- a-InGaZnO4 at a low density of 5.24 g/cm³, O atom (bonded to 1 In, 1 Ga and 2 Zn; 3.40 Å from the defect) at interstitial H (charge -1; as a hydroxyl; nearest metals Zn at 2.5 Å, In at 2.7 Å, Zn at 2.7 Å, Ga at 3.0 Å and Zn at 3.2 Å): r²SCAN (remark: not checked against measurements; a learned potential made the glass; metals trap two of the electrons, and in HSE06 such forms are almost never as stable as charge +1; includes a lasting rearrangement of the glass; without the cell's charged background, about 0.2 eV higher per unit of positive charge; with the core hole its sign may differ) initial-state oxygen 1s core-electron binding energy minus its mean value in the film without defects 0.73 eV, O 1s binding energy shift in the initial-state approximation, relative to the same atom without the defect 0.05 eV